Computed values

low-density non-crystalline InGaZnO4 (mass density 5.24 g/cm³), In atom (neighbours O at 2.09, 2.15, 2.17 and 2.19 Å; nearest metal Zn at 2.91 Å; 2.23 Å from the defect) at an O vacancy (charge +1; the missing O was bonded to 1 In, 1 Ga and 1 Zn; nearest metals Ga at 1.7 Å, In at 2.2 Å, Zn at 3.0 Å, Zn at 3.4 Å and Zn at 3.8 Å) by LAK on r2SCAN geometries (remark: not checked against measurements; a learned potential made the glass; the isotropic part lacks core polarization; this form is never the stable one in HSE06) → ¹¹⁵In isotropic hyperfine coupling constant 425 MHz, A_min(¹¹⁵In) (hyperfine principal value of smallest magnitude) 383 MHz, ¹¹⁵In HFCC (intermediate-magnitude principal component) 386 MHz, ¹¹⁵In hyperfine interaction along the principal axis of strongest coupling 505 MHz